DFT results

When a neutral Zr vacancy (next to 3 Si and 4 Zn) in Zr2ZnSi (Amm2) (28-atom cell, from the pure elements) is calculated with DFT-PBEsol, the formation enthalpy is 3.82 eV.
When a neutral v_Hf center (next to 4 S and 2 Se) in monoclinic Hf3TaS2Se6 (P2/m, No. 10) (36-atom cell, chemical potentials of the pure elements) is calculated with DFT (r2SCAN) (remark: doubtful: it includes the strain energy of another functional's geometry), the formation enthalpy is 6.03 eV.
We ran DFT (r2SCAN) on a Pt_Rh center in cubic MgRh2In (Fm-3m, No. 225) (sublattice concentration 1/16) and found that its a-axis length is 6.303 Å, its avg. dopant–NN distance (8 neighbors) is 2.753 Å and its relative variation of the volume per atom is 0.286 %.
When D0c Pt3Al is calculated with r²SCAN-L, the density of states within about 0.4 eV of the Fermi energy is 0.516 states/eV per atom.
We ran DFT-PBEsol on the (100) surface of Ti3CoSi2 (Pnnm) (12.6 Å film) and found that its calculated band gap is 0.00 eV.
We ran HISS on hexagonal W2MoSe2Te4 (P-6m2, No. 187) and found that its calculated largest energy gap near the Fermi level is 0.232 eV and its calculated electronic gap between occupied and empty levels is 0.232 eV.
We ran hybrid DFT (HSE06) on trigonal Pd2AuSe3 (P-3m1, No. 164) and found that its density of states within about 0.4 eV of the Fermi energy is 0.219 states/eV per atom.
We ran DFT-PBEsol on a neutral v_Sr center in tetragonal Sr2Pt4Zn3In (P-4m2, No. 115) (30-atom cell, chemical potentials of the pure elements) and found that its formation enthalpy is 3.85 eV.
When a neutral Si vacancy (site 2 of 4) in Ge3Si4 (I-4m2) (28-atom cell, Ge-rich) is calculated with PET-OMat-S (machine-learned potential), the formation enthalpy is 3.04 eV.
We ran PET-MAD-S 1.6+D3(BJ) (machine-learned potential) on monoclinic RbNaZnS2 (C2/c, No. 15) (remark: without LO-TO splitting) and found that its highest Γ-point phonon frequency is 339 cm⁻¹.
We ran HSE06+D3(BJ) on an In_Nb center in hexagonal Ta2NbMoSe8 (P-6m2, No. 187) (sublattice concentration 1/4) (remark: doubtful: it includes the strain energy of another functional's geometry) and found that its substitution energy E_sub is 3.24 eV.
We ran hybrid DFT (HSE06) on Rb3AsS4 (I-43m) and found that its a-axis length is 8.053 Å, its theoretical density is 2.923 g/cm3, its average nearest-neighbor distance is 2.598 Å and its As–neighbour distance averaged over the 4 closest atoms is 2.182 Å.
We ran DFT-PBEsol on the (100) surface of tetragonal BaIn2Te4 (I422, No. 97) (12.7 Å thick film) and found that its specific surface energy is 0.22 J m-2.
When In substituting for Sn in Ag6SnSb (P4/mmm) (1 in 4) is calculated with hybrid DFT (HSE06) (remark: doubtful), the substitution energy E_sub is -0.17 eV.
When hexagonal ZrPdAg (P6_3/mmc, No. 194) is calculated with PET-OMAD-S (machine-learned potential), the ΔHf is -0.44 eV/atom.
We ran DFT (r2SCAN) on a neutral v_Ca center in rhombohedral Rb4CaBr6 (R-3c, No. 167) (44-site supercell) and found that its average outward breathing displacement of the defect's nearest neighbours is 0.137 Å and its maximum host-atom displacement is 0.166 Å.
We ran HISS on Sc4Ag2InAl (R-3m) and found that its density of states within about 0.4 eV of the Fermi energy is 0.438 states/eV per atom.
We ran PET-OMat-S (machine-learned potential) on a neutral v_Ni center in hexagonal Hf5NiSb3 (P6_3/mcm, No. 193) (36-atom cell, chemical potentials of the pure elements) and found that its formation enthalpy is 0.86 eV.
We ran DFT (r2SCAN) on Y4SnSbSe2 (P2/m) and found that its Debye temperature (elastic) is 295.4 K.
We ran DFT-PBEsol on ZrCo6Si6 (P6/mmm) (remark: without LO-TO splitting) and found that its highest Γ-point phonon frequency is 513 cm⁻¹.
We ran DFT-PBEsol on Hf substituting for Ti in ScTiIr (P31m) (1 in 9) and found that its substitution energy E_sub is 0.11 eV.
We ran MVS on an Ag_Sn center in ilmenite cadmium metastannate (R-3, No. 148) (doped with 25% silver) and found that its total spin moment ms of the cell is 0.998 Bohr magnetons and its maximum spin magnetic moment on a single atom is 0.289 Bohr magnetons.
When Mg substituting for Ni in B2 NiAl (Pm-3m) (1 in 16) is calculated with DFT (r2SCAN), the substitution energy E_sub is 2.12 eV.
We ran rev-vdW-DF2 on the (11-20) surface of LaZrNi2Ge2 (P-3m1) (8.3 Å film) and found that its density of states within about 0.2 eV of the Fermi energy is 0.808 states/eV per atom.
When orthorhombic Sc2Ru3Al (Cmmm, No. 65) is calculated with DFT (LDA) (remark: doubtful: it includes the strain energy of another functional's geometry), the ΔHf is -0.56 eV/atom.
When a S_P center (3-fold site) in trigonal WNiP (P31m, No. 157) (sublattice concentration 1/9) is calculated with DFT (r2SCAN), the a-axis length is 5.804 Å, the unit cell dimension c is 3.757 Å, the avg. dopant–NN distance (3 neighbors) is 2.234 Å and the relative variation of the volume per atom is 0.036 %.
We ran DFT (LDA) on an Al_Ta center (site 1 of 2) in 4Hb-tantalum(IV) selenide (sublattice concentration 1/12) and found that its density of states within about 0.4 eV of the Fermi energy is 0.504 states/eV per atom.
When the (10-10) surface of hexagonal BaY3Ru (P6_3/mmc, No. 194) (6.7 Å thick film) is calculated with hybrid DFT (HSE06) (remark: doubtful: it includes the strain energy of another functional's geometry), the specific surface energy is 0.54 J m-2.
We ran DFT (r2SCAN) on L11 PdAg (R-3m) and found that its a-axis length is 2.831 Å and its unit cell dimension c is 13.78 Å.
When a P_S center in tetragonal V5S4 (I4/m, No. 87) (sublattice concentration 1/12) is calculated with DFT-PBEsol, the substitution energy E_sub is 0.43 eV.
We ran MS-B86bl on a neutral Pt_V center in tetragonal V2Pt3 (I4/mmm, No. 139) (25-site supercell) and found that its density of states within about 0.4 eV of the Fermi energy is 0.827 states/eV per atom.
We ran DFT (LDA) on the (110) surface of tetragonal CoPt2Cu (P4/mmm, No. 123) (3.8 Å thick film) (remark: doubtful: it includes the strain energy of another functional's geometry) and found that its specific surface energy is 2.90 J m-2.